Simulation summary

Calculations on Ba3As2S8 (space group P-3m1) with LDA yield an onset of strong absorption (10 per μm) of 2.851 eV, a reflectance at 589 nm of 22.97 %, a refractive index at 589 nm of 2.828, an extinction coefficient at 589 nm of 0.177, a refractive index at 193 nm of 2.008 and an extinction coefficient at 193 nm of 2.072.

Calculations on the (110) surface of VFeGa (space group I4mm) (14.1 Å film) with r2SCAN yield a computed band gap of 0.00 eV.

Calculations on the (100) surface of MoNb3CN2 (space group Immm, #71) (film 8.7 angstroms in thickness) with HSE06 yield a density of states within about 0.2 eV of the Fermi level of 0.354 states/eV per atom.

Calculations on a (110) film of BeGeN2 (about 7 Å thick (on the ordered crystal's own axes), with Mg for the outermost Be) with r2SCAN yield an electron affinity of 2.87 eV.

Calculations on the (11-20) surface of LiKS (space group P63/mmc, #194) (film 8.3 angstroms in thickness) with LDA yield an electron affinity of 2.14 eV.

With HSE06+D3(BJ), we obtain for the point defect In_Te in SnTeS4 (space group Pmn21, #31) (1/4 substitution) (remark: doubtful: it includes the strain energy of another functional's geometry) a substitution energy of -1.75 eV.

With r²SCAN+rVV10, we obtain for the point defect Ga_Pt in CuPtScMg (space group F-43m, #216) (1/8 substitution) a density of states within about 0.4 eV of the Fermi level of 0.476 states/eV per atom.

Calculations on the (110) surface of SnZnRhRu (space group F-43m, #216) (film 6.5 angstroms in thickness) with r²SCAN+rVV10 yield a surface energy of 1.99 J/m².

With r²SCAN+rVV10, we obtain for the point defect Mg_Fe in FeF3 (space group I41/amd, #141) (1/8 substitution) (remark: doubtful: the moment doesn't fit the electron count, so bands are partly filled on this k-mesh) a net spin moment of the cell of 4.799 μB and a largest spin moment on one atom of 4.153 μB.

With PET-OMAD-S (machine-learned potential), we obtain for CuRu2Ti3 (space group P4/mmm, #123) a shear modulus (Hill average) of 76.04 GPa, a Young's modulus (Hill average) of 198.8 GPa, an elastic constant C11 of 307.1 GPa, an elastic constant C12 of 108.4 GPa, an elastic constant C13 of 126.5 GPa and an elastic constant C33 of 223.1 GPa.

With PBEsol, we obtain for a neutral Bi vacancy in Y3As2Bi (space group P-3m1) (24-atom cell, from the pure elements) a formation energy of 2.31 eV.

Calculations on the (001) surface of TiPSe (space group Immm, #71) (film 12.0 angstroms in thickness) with r²SCAN+SOC yield a computed band gap of 0.00 eV.

With PBEsol, we obtain for CdLiCsTe2 (space group I-4m2, #119) a formation energy of -0.89 eV per atom.

With SCAN+rVV10, we obtain for Br substituting for S (site 1 of 2) in La4PtSeS2 (space group P2/m) (1 in 8) a density of states within about 0.4 eV of the Fermi level of 0.637 states/eV per atom.

Calculations on a neutral Cr vacancy (site 1 of 2) in MgFeCr4O8 (space group Imm2) (28-atom cell, from the pure elements) with PBEsol yield a formation energy of 2.31 eV.

Calculations on a (110) thin film of Cu4Ni (slab thickness ca. 8 Å, Miller indices {210} in the underlying cubic lattice, Co substitution at the outermost Cu positions) with HSE06 (remark: doubtful) yield a work function of 3.84 eV.